2H-molybdenum diselenide, substitutional aluminum impurity at the molybdenum site, under +3% of biaxial strain in the (0001) plane, 1 in 8; PBE+D3(BJ) (remark: doubtful); total spin magnetic moment of the cell: 0.436 μB; maximum atom-resolved spin moment: 0.086 μB
In<sub>3</sub>GaAlN<sub>5</sub> (space group R3m), substitutional lead impurity at the gallium site, 1 in 4; DFT-PBE (remark: doubtful: the moment doesn't fit the electron count, so bands are partly filled on this k-mesh); total spin magnetic moment of the cell: 0.557 μB; maximum atom-resolved spin moment: 0.071 μB
RbBe<sub>2</sub>BO<sub>3</sub>F<sub>2</sub> (space group R32), neutral boron-site vacancy, 36-atom cell; r2SCAN+D3(BJ); total spin magnetic moment of the cell: 3 μB; maximum atom-resolved spin moment: 0.698 μB
tin nitride (space group I4<sub>1</sub>/amd), substitutional indium impurity at the tin site (6-fold site), 1 in 12; RPBE; total spin magnetic moment of the cell: 0.938 μB; maximum atom-resolved spin moment: 0.112 μB
Ca<sub>2</sub>AsCl (space group P3m1), neutral chlorine-site vacancy, 36-atom cell; DFT (LDA) (remark: doubtful: a missing or small moment may come from starting with too little spin, or none); total spin magnetic moment of the cell: 0.000 μB; maximum atom-resolved spin moment: 0.000 μB
LiBiCl<sub>2</sub>Br<sub>2</sub> (space group Cmmm), neutral lithium-site vacancy, 24-atom cell; revPBE+D3(BJ) (remark: doubtful); total spin magnetic moment of the cell: 0.999 μB
YSc<sub>2</sub>In<sub>3</sub>N<sub>6</sub> (space group P3m1), neutral indium-site vacancy (site 1 of 3), 36-atom cell; DFT-PBEsol (remark: doubtful: the moment doesn't fit the electron count, so bands are partly filled on this k-mesh); total spin magnetic moment of the cell: 1.183 μB; maximum atom-resolved spin moment: 0.219 μB
Sc<sub>2</sub>GaAlO<sub>6</sub> (space group Cm), substitutional magnesium impurity at the scandium site (4-fold site), 12.5% Mg; DFT-r2SCAN; total spin magnetic moment of the cell: 1 μB; maximum atom-resolved spin moment: 0.707 μB